Calculated properties

We ran PBEsol ΔSCF on r2SCAN+rVV10 geometries on a surface W atom (bonded to 10 W, and to O of the adsorbate; 0.1 Å above the adsorbate-free surface's top heavy atom) beside intact adsorbed AlMe2(OiPr) on uncovered (110) face of tungsten (adsorbate coverage of 0.88 per nm²) (remark: its lab check passed, but had no case like this; at best metastable, as a reacted form is lower) and found that its EB(W 4f7/2) (EF = 0, calibrated to one experimental line) is 31.52 eV and its W 4f7/2 core-level shift with respect to the substrate line is 0.13 eV.